compound; symmetry; theory; computed band gap [eV]
strontium calcium gallium phosphide (Sr3Ca3Ga4P8); C2, no. 5; TPSSh; 1.6